An In atom (neighbours O at 2.03, 2.06, 2.11 and 2.13 Å; nearest metal Zn at 3.09 Å; 7.7 Å from the defect) at an O vacancy holding one H (charge 0; as H on metal; the missing O was bonded to 1 In and 2 Ga; nearest metals Ga at 1.7 Å, Ga at 1.7 Å, Zn at 2.9 Å, In at 3.4 Å and Zn at 3.5 Å) in amorphous InGaZnO4 quenched at 270 K/ps was studied in r²SCAN (remark: not checked against measurements; a learned potential made the glass; this method's Ga and In couplings were 30 to 70% too small in two measured radicals; the isotropic part lacks core polarization; this form is never the stable one in HSE06), where its isotropic ¹¹⁵In hyperfine coupling equals 98.0 MHz, its principal ¹¹⁵In hyperfine value (smallest in size) equals 95.0 MHz, its principal ¹¹⁵In hyperfine value (middle in size) equals 95.0 MHz and its principal ¹¹⁵In hyperfine value (largest in size) equals 104 MHz.